{"compound": "Gd₃O₇Ru", "space_group": "Cmcm", "system": "-1.5% biaxial strain in the (010) plane", "method": "GGA-PBEsol", "magnetic moment [μB per atom]": 2.2}